Calculated properties

Q: What does r2SCAN give for YMnC2 [#194]?
A: The formation energy is -0.32 eV atom⁻¹.

Q: What does r²SCAN+rVV10 give for CsScThSe5 [Cmcm]?
A: The formation energy is -1.76 eV atom⁻¹.

Q: What does r2SCAN give for ScGe3 [#221]?
A: The formation energy is -0.22 eV atom⁻¹.

Task: estimate the r2SCAN result for Ba2AuSi3 [#70].
Answer: formation energy -0.66 eV atom⁻¹

Q: What does r²SCAN+rVV10 give for Ca2AsCl [#15]?
A: The formation energy is -1.97 eV atom⁻¹.

Q: What does r2SCAN give for Nb3V2Mo [#65]?
A: The formation energy is -0.03 eV atom⁻¹.

Q: What does r²SCAN+U give for CaCrSi2O6 [Pbca]?
A: The formation energy is -2.93 eV atom⁻¹.

Task: estimate the r²SCAN+rVV10 result for Ca3Ac2UAs6 [C2/m].
Answer: formation energy -1.38 eV atom⁻¹

Task: estimate the r2SCAN result for LaMg2As2 [P-3m1].
Answer: formation energy -1.12 eV atom⁻¹

Q: What does r2SCAN give for BaPdAgGe2 [#119]?
A: The formation energy is -0.49 eV atom⁻¹.

Q: What does r2SCAN give for Sc4NiPdCu2 [#166]?
A: The formation energy is -0.47 eV atom⁻¹.

Task: estimate the r²SCAN+rVV10 result for NaLiGaBr3 [P21/m].
Answer: formation energy -1.30 eV atom⁻¹

Q: What does r²SCAN+U give for MnHfF6 [Fm-3m]?
A: The formation energy is -3.67 eV atom⁻¹.

Q: What does r2SCAN give for ScAm2TaO7 [#74]?
A: The formation energy is -3.43 eV atom⁻¹.

Q: What does r²SCAN+U+rVV10 give for RbV2Br8 [P-1]?
A: The formation energy is -1.04 eV atom⁻¹.

Q: What does r2SCAN give for Zr2MnZn [#123]?
A: The formation energy is -0.15 eV atom⁻¹.

Task: estimate the r²SCAN+U result for NaV2Cl6 [#12].
Answer: formation energy -1.67 eV atom⁻¹

Task: estimate the r2SCAN result for Rb2WAs2O9 [#2].
Answer: formation energy -1.87 eV atom⁻¹

Q: What does r2SCAN give for SrMgGa3 [#63]?
A: The formation energy is -0.40 eV atom⁻¹.

Task: estimate the r²SCAN+rVV10 result for C34H24Cl2O6 [P-1].
Answer: formation energy -0.14 eV atom⁻¹

Q: What does r2SCAN give for Ba3Sr4Ag [P4/mmm]?
A: The formation energy is -0.06 eV atom⁻¹.

Task: estimate the r2SCAN result for Nb3Ni20B6 [#225].
Answer: formation energy -0.36 eV atom⁻¹

Q: What does r2SCAN give for La4TiN5 [#79]?
A: The formation energy is -1.51 eV atom⁻¹.

Q: What does r²SCAN+rVV10 give for SrAg2GeTe4 [I222]?
A: The formation energy is -0.53 eV atom⁻¹.

Task: estimate the r2SCAN result for Mg3AuIn [#221].
Answer: formation energy -0.32 eV atom⁻¹

Task: estimate the r2SCAN result for ScHf2NbCo8 [#160].
Answer: formation energy -0.20 eV atom⁻¹

Q: What does r2SCAN give for K2NaPdF6 [#139]?
A: The formation energy is -2.48 eV atom⁻¹.

Task: estimate the r2SCAN result for ScRuH3 [#36].
Answer: formation energy -0.52 eV atom⁻¹

Task: estimate the r2SCAN result for sodium iridate [#12].
Answer: formation energy -1.37 eV atom⁻¹

Q: What does r2SCAN give for Sr4PtTi3O12 [#83]?
A: The formation energy is -3.03 eV atom⁻¹.

Task: estimate the r2SCAN result for nickel diiodate [#4].
Answer: formation energy -0.53 eV atom⁻¹
When Ni(IO3)2 (phase not stated) is measured, the formation enthalpy is -521 kJ/mol (298 K).

Task: estimate the r2SCAN result for YSc3C2S2 [#156].
Answer: formation energy -1.51 eV atom⁻¹